Computed values

MgHfAs2 in No. 164 by DFT-r2SCAN => bulk modulus 85 GPa
KPtGa6 in P4/mmm, (111) surface by DFT-PBEsol => workfunction 3.20 eV
CdCl2 in P-3m1 by DFT-r2SCAN => high-frequency dielectric constant ε_∞ (r2SCAN) 3.32
ZnGa2SiN4 in No. 31 by DFT-HSE06 => E_form -0.72 eV/atom
CsRbCa2HfNb2O10 in No. 4 by DFT-r2SCAN => computed VBM–CBM gap 3.04 eV
SrMgTe2 in I4/mcm by DD-r2SCANH with spin-orbit coupling => computed VBM–CBM gap 2.41 eV
YRhO3 in No. 63 by r2SCAN+rVV10 => computed VBM–CBM gap 1.36 eV
Sc7Ta8N16 in No. 166 by DFT-r2SCAN => E_form -1.74 eV/atom
Pd3Cu4 in R-3m by DFT-r2SCAN => total magnetic moment per atom 0.00 Bohr magnetons per atom
Pt2TlIn in P-6m2 by DFT-r2SCAN => density 14.01 g/cm³, formation energy with respect to competing phases 12 meV/atom, atomization energy per atom 4.36 eV/atom, density of states at the Fermi level 0.31 per eV per atom
Sc3Zr2Ni5Sn5 in Imm2 by DFT-r2SCAN => E_form -0.68 eV/atom
InVI3 in No. 194 by r2SCAN+rVV10 => maximum atomic magnetic moment μ_max 2.57 μB, μ_0M_s 0.00 T, E(lowest non-FM order) − E(FM) -93 meV per magnetic atom